Calculated properties

scheelite-type silver perrhenate, evaluated at temperature T = 300 K by r2SCAN meta-GGA -> median phonon mean free path for heat conduction 2.0 nm, median vg of heat-carrying phonons 1.3 km s⁻¹, median τph (heat carriers) 1.7 ps
AcPaS4 in P4/mmm, at 300 K by r²SCAN+rVV10 -> median phonon mean free path for heat conduction 28 nm, median vg of heat-carrying phonons 2.6 km s⁻¹, median τph (heat carriers) 12 ps
Bi2 Mg1 Se4 in R-3m, no. 166, evaluated at temperature T = 300 K by r²SCAN+rVV10 -> median phonon mean free path for heat conduction 19 nm, median vg of heat-carrying phonons 1.6 km s⁻¹, median τph (heat carriers) 13 ps
O7 Pd2 Y2 in Fd-3m, no. 227, evaluated at temperature T = 600 K by r2SCAN meta-GGA -> median phonon mean free path for heat conduction 55 nm, median vg of heat-carrying phonons 3.8 km s⁻¹, median τph (heat carriers) 15 ps
Al1 O5 Sc1 Sr2 in Cmc21, no. 36, evaluated at temperature T = 600 K by r2SCAN meta-GGA -> median phonon mean free path for heat conduction 7.7 nm, median vg of heat-carrying phonons 2.8 km s⁻¹, median τph (heat carriers) 2.7 ps
As2 P6 Sr5 in C2/m, no. 12, evaluated at temperature T = 600 K by r²SCAN+rVV10 -> median phonon mean free path for heat conduction 21 nm, median vg of heat-carrying phonons 2.5 km s⁻¹, median τph (heat carriers) 6.5 ps
Po1 Rb2 Se4 in C2/m, no. 12, evaluated at temperature T = 300 K by r²SCAN+rVV10 -> median phonon mean free path for heat conduction 9.5 nm, median vg of heat-carrying phonons 1.3 km s⁻¹, median τph (heat carriers) 6.9 ps
Nb3SeI3Br4 in P3m1, at 600 K by r²SCAN+rVV10 -> median phonon mean free path for heat conduction 22 nm, median vg of heat-carrying phonons 1.9 km s⁻¹, median τph (heat carriers) 11 ps
Ba2 H1 O3 Sc1 in I4mm, no. 107, evaluated at temperature T = 600 K by r2SCAN meta-GGA -> median phonon mean free path for heat conduction 26 nm, median vg of heat-carrying phonons 2.7 km s⁻¹, median τph (heat carriers) 9.3 ps
AgScZrSe4 in Imma, at 300 K by r²SCAN+rVV10 -> median phonon mean free path for heat conduction 37 nm, median vg of heat-carrying phonons 1.8 km s⁻¹, median τph (heat carriers) 18 ps
Cu3 Sb4 Sm3 in I-43d, no. 220, evaluated at temperature T = 600 K by r2SCAN meta-GGA -> median phonon mean free path for heat conduction 16 nm, median vg of heat-carrying phonons 2.3 km s⁻¹, median τph (heat carriers) 5.5 ps
Sn3TeSe8 in R-3m, at 600 K by r²SCAN+rVV10 -> median phonon mean free path for heat conduction 22 nm, median vg of heat-carrying phonons 2.0 km s⁻¹, median τph (heat carriers) 9.5 ps
Ga1 Pt2 Sb1 Zr2 in I-42d, no. 122, evaluated at temperature T = 300 K by r2SCAN meta-GGA -> median phonon mean free path for heat conduction 66 nm, median vg of heat-carrying phonons 2.3 km s⁻¹, median τph (heat carriers) 26 ps
In1 N1 Zr2 in P63/mmc, no. 194, evaluated at temperature T = 600 K by r2SCAN meta-GGA -> median phonon mean free path for heat conduction 12 nm, median vg of heat-carrying phonons 2.3 km s⁻¹, median τph (heat carriers) 5.2 ps
In3 Mg2 Mn1 S8 in C2/m, no. 12, evaluated at temperature T = 300 K by r2SCAN meta-GGA -> median phonon mean free path for heat conduction 86 nm, median vg of heat-carrying phonons 2.9 km s⁻¹, median τph (heat carriers) 24 ps
Ag1 As1 O6 Se1 in P312, no. 149, evaluated at temperature T = 600 K by r2SCAN meta-GGA -> median phonon mean free path for heat conduction 3.6 nm, median vg of heat-carrying phonons 2.9 km s⁻¹, median τph (heat carriers) 1.1 ps
SrHfWO6 in P-31c, at 300 K by r2SCAN meta-GGA -> median phonon mean free path for heat conduction 27 nm, median vg of heat-carrying phonons 2.3 km s⁻¹, median τph (heat carriers) 9.7 ps
Ge8 Se1 Te7 in R3m, no. 160, evaluated at temperature T = 300 K by r²SCAN+rVV10 -> median phonon mean free path for heat conduction 16 nm, median vg of heat-carrying phonons 1.6 km s⁻¹, median τph (heat carriers) 9.0 ps
alpha-calcium zinc phosphate, evaluated at temperature T = 300 K by r2SCAN meta-GGA -> median phonon mean free path for heat conduction 35 nm, median vg of heat-carrying phonons 2.8 km s⁻¹, median τph (heat carriers) 8.6 ps
Bi1 Ca1 O6 Ru1 in P-31c, no. 163, evaluated at temperature T = 600 K by r2SCAN meta-GGA -> median phonon mean free path for heat conduction 17 nm, median vg of heat-carrying phonons 2.5 km s⁻¹, median τph (heat carriers) 6.3 ps
Fe4 P12 Th1 in Im-3, no. 204, evaluated at temperature T = 300 K by r2SCAN meta-GGA -> median phonon mean free path for heat conduction 37 nm, median vg of heat-carrying phonons 3.3 km s⁻¹, median τph (heat carriers) 12 ps
Ga1 Ir1 O6 Y1 in P-31c, no. 163, evaluated at temperature T = 600 K by r2SCAN meta-GGA -> median phonon mean free path for heat conduction 18 nm, median vg of heat-carrying phonons 2.8 km s⁻¹, median τph (heat carriers) 6.0 ps
B3 Ba3 In1 O9 in R-3, no. 148, evaluated at temperature T = 600 K by r2SCAN meta-GGA -> median phonon mean free path for heat conduction 18 nm, median vg of heat-carrying phonons 2.6 km s⁻¹, median τph (heat carriers) 5.9 ps
La2YSbO7 in Imma, at 300 K by r2SCAN meta-GGA -> median phonon mean free path for heat conduction 20 nm, median vg of heat-carrying phonons 3.2 km s⁻¹, median τph (heat carriers) 5.3 ps